compound; system; method; remark; (0/-1) charge transition level above the a-Si2N2O VBM [eV]; trap level (0/-1) below EC of a-Si2N2O [eV]
interstitial H near the interface of Si2N2O on Si(001); 0.8 Å into the amorphous Si2N2O from interface 1, bonded to 1 Si at charge +1, bonded to 1 Si at charge -1; HSE06; "one site in one model; includes a wider rearrangement of the stack; this method missed its lab check"; 2.46; 2.55